Simulation summary

r2SCAN predicts that MnCuGe in F4̄3m has a formation energy of 0.00 eV/atom.
r2SCAN+U+rVV10 predicts that VF₄ in Cmce has a formation energy of -2.98 eV/atom. Experiment gives VF4 (P21/c) a formation enthalpy of -2.909 eV/atom (298 K).
r2SCAN gives Na₂CdS₂ in C2/m a formation energy of -1.01 eV/atom.
HSE06 predicts that RbLuSiO4 in P21 has a formation energy of -2.97 eV/atom.